Calculated properties

hexagonal VSi$_{2}$ [P6$_{2}$22], N at a vacancy trap on the Si sublattice, N next to 1 Si and 3 V by r²SCAN => shortest N-Si interatomic distance 1.79 Å, shortest N-V interatomic distance 1.85 Å, distance from N to the nearest ideal Si lattice site (vacant) 1.09 Å